Simulation summary

| Formula | Space group | System | Method | Remark | Result |
|---|---|---|---|---|---|
| ZnTa3C2 | P63/mmc | - | HSE12 | - | density of electronic states g(E) within roughly 0.4 eV on either side of the Fermi level 0.273 states/eV per atom |
| Ba2LaRuO6 | R-3 | neutral Ba vacancy, 30-atom cell | r²SCAN+D3(BJ) | not the ground state | total spin magnetic moment of the cell 7 Bohr magnetons; largest local magnetic moment (spin contribution) 1.711 Bohr magnetons |